Simulation summary

r2SCAN+U predicts that TiVO₄ [Pmc2₁] has an enthalpy of formation of -2.8 eV/atom. PBE gives Gd₂MgZn [P4/mmm] an enthalpy of formation of -0.2 eV/atom.